First-principles data

## α-cristobalite SiO2(101) with 4.9 single silanols per nm², band of the bend of OH bonded to Si (mixed with the bend of CH bonded to two C and Hf; one mode per cell) at the reacting site after the step O-Hf(C5H5)2Cl* + H2O → O-Hf(C5H5)2(OH)* + HCl (earlier: HfCp2Cl2 binds at O-H and loses Cl as HCl), 1.6 nm² cell
GGA-PBEsol results
remark: not checked against measurements; another conformer than in r2SCAN+rVV10; the product may have lower forms; rough, from few k-points
infrared intensity per cell, sum of the two in-plane polarizations: 62 km/mol